DFT (r2SCAN) run on La2CuN in Cmcm finished: unscreened free-electron (Drude) plasma energy = 3.63 eV, minimum principal-axis bare plasma energy ħω_p,min = 1.79 eV, lowest plasmon excitation energy = 11.70 eV, solar absorptance of an opaque sample = 52 %, luminous transmittance of a 10 nm thick film = 39 %, hyperbolic spectral bandwidth Δ(ħω) = 0.00 eV
DFT (r2SCAN) run on Mg5AgAu6 in Immm finished: elastic stiffness constant C11 = 155 GPa, elastic stiffness constant C12 = 90.1 GPa, elastic stiffness constant C13 = 43.1 GPa, elastic stiffness constant C22 = 111 GPa, elastic stiffness constant C23 = 92.1 GPa, elastic stiffness constant C33 = 152 GPa
r2SCAN+rVV10 run on tetragonal BeLi2SiTe4 in I-4, no. 82 finished: electron effective mass = 0.62 m_e
DFT (r2SCAN) run on cubic Fe4Ca3Si4 in I-43m, no. 217 finished: plasma frequency = 1.07 eV, Fermi-surface rms average of vF = 1.06 ×10⁵ m/s, λ × ρ0 = 54.2 ×10⁻¹⁶ Ω m²